According to AM05, Nb2Co3Cu in R-3m has a theoretical band-gap energy of 0.00 eV.